compound & space group & functional & remark & average distance from the Pb site to its 10 nearest neighbors [angstrom] \\
\hline
Pb$_{3}$SiSe & P3m1, trigonal & PBE & doubtful & 3.585 \\